At the DFT (r2SCAN) level, SrAg2Au (R3m) shows an ab-plane ρ × λ of 15.22 10⁻¹⁶ Ω m² and a ρ0λ along c of 28.45 10⁻¹⁶ Ω m².
According to DFT (PBEsol), RhPtNi2Ge2 (P4mm) has an ab-plane ρ × λ of 16.34 10⁻¹⁶ Ω m², a ρ0λ along c of 15.83 10⁻¹⁶ Ω m², a Poisson's ratio (Hill) of 0.373, a longitudinal sound speed in the polycrystalline material of 4.984 km/s, a S-wave velocity of the polycrystalline material of 2.243 km/s and a Debye temperature derived from elastic moduli of 319.6 K.
According to DFT (PBEsol), Hf3AuCu2 (P4/mmm) has an ab-plane ρ × λ of 10.85 10⁻¹⁶ Ω m², a ρ0λ along c of 23.70 10⁻¹⁶ Ω m², a Poisson's ratio (Hill) of 0.419, a longitudinal sound speed in the polycrystalline material of 3.620 km/s, a S-wave velocity of the polycrystalline material of 1.352 km/s and a Debye temperature derived from elastic moduli of 177.1 K.
According to r²SCAN+D3(BJ), YZrO2 (P4/mmm) has an ab-plane ρ × λ of 7.472 10⁻¹⁶ Ω m² and a ρ0λ along c of 9.104 10⁻¹⁶ Ω m².
At the optB86b-vdW level, Pd (palladium) (Fm-3m) (+1.5% biaxial strain in the (111) plane, other dimensions held) shows an ab-plane ρ × λ of 4.468 10⁻¹⁶ Ω m², a ρ0λ along c of 3.925 10⁻¹⁶ Ω m², a strain-induced change in total energy of 8.487 meV/atom and an average in-plane stress (tensile positive) of 5.715 GPa.
At the DFT (r2SCAN) level, AuB (I4/mmm) (on the lattice of PtB) shows an ab-plane ρ × λ of 6.839 10⁻¹⁶ Ω m² and a ρ0λ along c of 17.63 10⁻¹⁶ Ω m².
At the DFT (PBEsol) level, PdPt2Al3 (P4/mmm) shows an ab-plane ρ × λ of 8.424 10⁻¹⁶ Ω m², a ρ0λ along c of 10.77 10⁻¹⁶ Ω m² and a Poisson's ratio (Hill) of 0.382.
At the DFT (PBEsol) level, tetragonal CsO2 (I4/mmm) shows an ab-plane ρ × λ of 22.67 10⁻¹⁶ Ω m² and a ρ0λ along c of 7.909 10⁻¹⁶ Ω m².
At the SG4 level, BaMgCd (P-6m2) (on the lattice of BaMgAg) shows an ab-plane ρ × λ of 15.70 10⁻¹⁶ Ω m² and a ρ0λ along c of 14.10 10⁻¹⁶ Ω m².
At the DFT (PBEsol) level, ScZrInGa (P4mm) shows an ab-plane ρ × λ of 10.43 10⁻¹⁶ Ω m², a ρ0λ along c of 42.24 10⁻¹⁶ Ω m², a Poisson's ratio (Hill) of 0.277, a longitudinal sound speed in the polycrystalline material of 4.828 km/s, a S-wave velocity of the polycrystalline material of 2.680 km/s and a Debye temperature derived from elastic moduli of 329.3 K.
According to DFT (r2SCAN), NbMoRhAl (P4mm) has an ab-plane ρ × λ of 8.765 10⁻¹⁶ Ω m² and a ρ0λ along c of 14.97 10⁻¹⁶ Ω m².
At the DFT (r2SCAN) level, EuGe2-type barium disilicide (at 6 GPa) shows an ab-plane ρ × λ of 17.91 10⁻¹⁶ Ω m² and a ρ0λ along c of 26.46 10⁻¹⁶ Ω m².
According to DFT (r2SCAN), LaHfP2 (R-3m) has an ab-plane ρ × λ of 15.81 10⁻¹⁶ Ω m² and a ρ0λ along c of 17.03 10⁻¹⁶ Ω m².
At the GAM level, Si3C (P3m1) (at 20 GPa) shows an ab-plane ρ × λ of 7.230 10⁻¹⁶ Ω m² and a ρ0λ along c of 8.034 10⁻¹⁶ Ω m².
At the DFT (PBEsol) level, LaPdNiP2 (I-4m2) shows an ab-plane ρ × λ of 18.25 10⁻¹⁶ Ω m², a ρ0λ along c of 13.13 10⁻¹⁶ Ω m², a Poisson's ratio (Hill) of 0.294, a longitudinal sound speed in the polycrystalline material of 5.545 km/s, a S-wave velocity of the polycrystalline material of 2.997 km/s and a Debye temperature derived from elastic moduli of 394.9 K.
According to DFT (r2SCAN), Ti2WCu (P4/mmm) (on the lattice of Ti2WAl) has an ab-plane ρ × λ of 8.243 10⁻¹⁶ Ω m² and a ρ0λ along c of 10.89 10⁻¹⁶ Ω m².